DFT results

An Al atom (bonded to 6 O at 1.85 to 2.18 Å; 3.8 Å into the amorphous Al2O3 from the electrode's outer plane) in a stack of TaN(001)/a-Al2O3/TaN(001) stack was studied in LAK ΔSCF on r2SCAN geometries (remark: atoms' shifts narrowly missed their lab check; one small model of the interface; the stack has a lower, rebuilt form; the oxide's binding energies are probably too high), where its core-level Al 2p binding energy (from the Fermi level, calibrated to one measured line) equals 76.08 eV.